First-principles data

| formula | space group | theory | computed minimum direct band gap [eV] | computed energy gap including spin-orbit interaction [eV] |
|---|---|---|---|---|
| Gd2Hf2O7 | Fd-3m | HSE06 | 5.04 | 4.97 |